Calculated properties

Compound; Space group; Method; G-modulus [GPa]; Modulus of elasticity [GPa]
Mg8Mo16O31N; P1; r²SCAN+U; 45; 124
Hg3BeS4; I-42m; r²SCAN; 22; 60
BaGa12O19; P63mc; r²SCAN; 87; 226
RuIr; P-6m2; r²SCAN; 176; 455
Pd4Pt4Bi; I4/mmm; r²SCAN; 45; 126
Al7BN8; Cm; r²SCAN+rVV10; 138; 344
CsLi2Zn10Al3; P-62m; r²SCAN+rVV10; 17; 46
Zr2CuSi2PSe; P4/nmm; r²SCAN+rVV10; 81; 198
Tl2Ti5O11; P21/m; r²SCAN+U; 18; 46
K2Zn13Te14; P-4m2; r²SCAN+rVV10; 23; 58
Pt50SnBi; R-3; r²SCAN; 50; 141
Na2HgSn2F12; R-3; r²SCAN+rVV10; 18; 45
MgAl4GeN6; P21; r²SCAN; 117; 293
BaBi4Ti4O15; Cmc21; r²SCAN; 39; 100
La10Os7Ir3Si10; Pmm2; r²SCAN; 48; 120
Mg6Zn5In2Sb2O18F2; I-4; r²SCAN; 66; 171
Heusler Ni2ZnGe; -; r²SCAN; 42; 117
MgBe3Po2Te2; P-4m2; r²SCAN+rVV10; 27; 68
SbPO4 (antimony orthophosphate); P21/m; r²SCAN+rVV10; 24; 62
Co5Ir4; Cmcm; r²SCAN; 147; 374
Li3InO3; R-3; r²SCAN+rVV10; 66; 164
BaY2Hf4Se12; C2/m; r²SCAN; 17; 42
Cu6Mg3Zn4Al4Se16; P1; r²SCAN; 26; 70
ZnTiSiO5; Cc; r²SCAN; 97; 254